DFT results

compound; space group; system; functional; result
(100)-oriented La2Zn2O5 surface; Pnma; -; the study of adsorption in HSE06+D4 (starting from r²SCAN's structures); adsorption energy of CO by HSE06+D4 -1.19 eV
CaV2O6; C2/m; -; r²SCAN+U; volume 14.2 Å³/atom
ZnAlSbTe; Pmn21; -; r²SCAN+rVV10; volume 28.7 Å³/atom
Bi2OS2; P4/nmm; palladium interstitial; the study of a defect (r²SCAN+rVV10, against HSE06's band edges); "defect's formation energy in mid-gap, under the growth that favours it 0.98 eV; interstitial's formation energy in mid-gap, from its element 0.61 eV"
Mg2HgCdSe4; I-42m; -; r²SCAN+rVV10, without spin-orbit coupling, over all directions; mean electron effective mass 0.16 m_e
MgVSi2O6; C2/c; -; r²SCAN+U; "shear modulus 80 GPa; Young's modulus 199 GPa"
Y3Ni2GaAl8; Immm; nonmagnetic calculation; r2SCAN; formation energy -0.56 eV/atom
sulvanite Cu3NbS4; P-43m; -; r²SCAN+rVV10; net magnetic moment 0.00 μB/atom